| compound | case | method | remark | QCC C_Q for Zn-67 [MHz] | EFG tensor asymmetry |
|---|---|---|---|---|---|
| amorphous InGaZnO4 (cooled at 270 K/ps) | Zn atom (bonded to 5 O; 3.33 Å from the defect) at an O vacancy holding one H (charge -1; as H on metal; the missing O was bonded to 1 In, 1 Ga and 2 Zn; nearest metals Zn at 1.7 Å, Zn at 1.8 Å, Ga at 1.8 Å, In at 2.6 Å and Zn at 3.3 Å) | r²SCAN | such values missed their lab check; a learned potential made the glass; it may ionize in a larger cell; metals trap two of the electrons, and in HSE06 such forms are almost never as stable as charge +1 | 19.3 | 0.88 |